Crystal; Symmetry; Method; Result
Mg₅ScLa₆; Cmmm, orthorhombic; r2SCAN; mean interband ε2 from 800 to 2500 nm 37
Nb6RuPd; I4/mmm; r2SCAN; formation energy -0.14 eV/atom
SrY2F8; P4/mmm; r2SCAN; "gap slope with pressure 73.4 meV/GPa; calculated gap slope with log volume -5.17 eV; calculated least direct gap slope with log volume -5.17 eV; hydrostatic bulk modulus 70.4 GPa"
Au₆HfSc₅; Immm, orthorhombic; r2SCAN; "width of hyperbolic range 0.00 eV; mean interband ε2 from 800 to 2500 nm 24"
Rb2LiFeF6; Fm-3m; r2SCAN+U; "elastic constant (C11) 62.7 GPa; elastic constant (C12) 43.3 GPa; elastic constant (C44) 39.1 GPa"
Ga₂Au₂Ca; I4/mmm, tetragonal; r2SCAN; formation energy -0.57 eV/atom
BaCuPd2F8; P-1; HSE06; sizes of the largest moments within atomic spheres (Cu) 0.82 μB
CaAuAl4; Cmcm; r2SCAN; "mean Bader charge (Ca) 1.31 e; mean Bader charge (Au) -3.64 e; mean Bader charge (Al) 0.58 e"
AlAgCs₂Sb₂; Ibam, orthorhombic; r2SCAN+rVV10; "band centre from the valence band top (filled shells, Sb 5s) -8.83 eV; electrons per atom (filled shells, Sb 5p) 4.2; band centre from the valence band top (filled shells, Sb 5p) -2.03 eV"
AlScLa₂O; P4/mmm, tetragonal; r2SCAN; "mean Bader charge (La) 1.06 e; mean Bader charge (Sc) 1.10 e; mean Bader charge (Al) -1.71 e; mean Bader charge (O) -1.51 e"
NaC₃O₃N₃H₃Cl; P6₃/mmc, hexagonal; r2SCAN; "shear modulus 10.9 GPa; Young's modulus 29.4 GPa; Poisson ratio 0.35; density 1.92 g/cm³; hydrostatic bulk modulus 27.1 GPa; universal anisotropy index 5.7"
LaMnC; P-1; r2SCAN; "states at the Fermi level per eV per atom of its element (La 5d) 0.30; states at the Fermi level per eV per atom of its element (La 4f) 0.040; states at the Fermi level per eV per atom of its element (Mn 3d) 0.37; states at the Fermi level per eV per atom of its element (C 2p) 0.059"
InAgHfMg; P4mm, tetragonal; r2SCAN; volume 20.1 Å³/atom
InYTe₂; Pmmn, orthorhombic; r2SCAN+rVV10 shifted to the HSE06 gap; "refractive index at long wavelengths 3.39; electronic permittivity 11.5; refractive index at 589 nm 4.62; birefringence at long wavelengths 0.276; birefringence at 589 nm 0.725; onset of direct absorption at 1 per μm 1.29 eV"
VCs₂Cl₃F; Immm, orthorhombic; r2SCAN+U+rVV10 shifted to the HSE06 gap; "refractive index at long wavelengths 1.68; electronic permittivity 2.83; refractive index at 589 nm 1.70; birefringence at long wavelengths 0.048; birefringence at 589 nm 0.053; Abbe number 50"
stibivanite (VSb₂O₅); C2/c, monoclinic; r2SCAN+U shifted to the HSE06 gap; "refractive index at long wavelengths 2.08; electronic permittivity 4.32; refractive index at 589 nm 2.14; birefringence at long wavelengths 0.033; birefringence at 589 nm 0.031; Abbe number 24"
Bi₄Pt₄Ba₃; Immm, orthorhombic; r2SCAN+rVV10; states at Fermi level with spin-orbit coupling 0.46 per eV per atom
C₁₁H₁₀ClNO₃; P2₁, monoclinic; r2SCAN+rVV10; "mean Bader basin volume (C) 9.5 Å³; mean Bader basin volume (H) 5.1 Å³; mean Bader basin volume (O) 17.1 Å³; mean Bader basin volume (N) 12.6 Å³; mean Bader basin volume (Cl) 29.6 Å³"
Al₂SrB₂₈; P1, triclinic; r2SCAN; "mean Bader basin volume (Sr) 14.4 Å³; mean Bader basin volume (Al) 4.3 Å³; mean Bader basin volume (B) 8.2 Å³"
ScAuZn2; Fm-3m; r2SCAN; states at Fermi level with spin-orbit coupling 0.27 per eV per atom
Ba2Ta6O15(SeO3)2; C2/m; r2SCAN; mean electron effective mass 1.00 m_e
Cu₂RhNi₂; C2/m, monoclinic; r2SCAN; "field gradient Vzz (Ni) -1.94 ×10²¹ V/m²; field gradient's asymmetry (Ni) 0.32; quadrupole coupling size (Ni) 7.60 MHz; highest NQR line (Ni) 3.86 MHz; field gradient Vzz (Rh) 2.28 ×10²¹ V/m²; field gradient's asymmetry (Rh) 0.81"
ZnV₂Ti₂; I4/mmm, tetragonal; r2SCAN+SOC; "orbital moments (spins along c, Ti) -0.006 μB; orbital moments (spins along c, V) -0.013 μB; orbital moments (spins along [110], Ti) -0.006 μB; orbital moments (spins along [110], V) -0.014 μB"
IrZn2; P4/mmm; r2SCAN; "permittivity at 633 nm (ε1) -7.3; permittivity at 633 nm (ε2) 6.6"